* solid Zn2(C7H21N2SSi2)2(Me)2 (C7H21N2SSi2 has SMILES C[S+]([N-][Si](C)(C)C)[N-][Si](C)(C)C), molecular crystal in the P21/c structure, primitive cell of 4 formula units: rev-vdW-DF2 mean distance between bonded zinc and nitrogen atoms 2.041 Å, mean distance between bonded zinc and carbon atoms 1.973 Å, smallest intermolecular H–H separation 2.16 Å, minimum intermolecular S–H distance 2.94 Å, minimum intermolecular C–H distance 2.84 Å